Simulation summary

Q: What does r2SCAN with HSE06 band edges give for V_O in MgMoO₄·H₂O (P-1, No. 2) (2i Wyckoff site with reduced coordinates (0.41, 0.03, 0.22)) (remark: further charges may be stable)?
A: The transition level (+2/0) above E_v is 2.92 eV and the transition level (+2/0) below E_c is 2.77 eV.

Task: estimate the PBE0 result for a Zn_Al-V_Al pair in α-aluminium oxide (R-3c, No. 167) (remark: Zn_Al–v_Al(+1) can rearrange into a lower defect; Zn_Al–v_Al(0) can rearrange into a lower defect; Zn_Al–v_Al can rearrange into a lower defect).
Answer: donor level (+1/0) above E_v 1.20 eV

Q: What does r2SCAN with HSE06 band edges give for Cuᵢ in anatase titania (I4₁/amd, No. 141) (remark: further charges may be stable)?
A: The triple donor level (+3/+2) above E_v is 1.50 eV, the triple donor level (+3/+2) below E_c is 2.14 eV, the double donor level (+2/+1) above E_v is 2.73 eV and the double donor level (+2/+1) below E_c is 0.91 eV.

Task: estimate the HSE06 result for Hᵢ in Hg₂P₂Se₆ (C2/c, No. 15).
Answer: transition level (+1/-1) above E_v 1.40 eV and transition level (+1/-1) below E_c 0.50 eV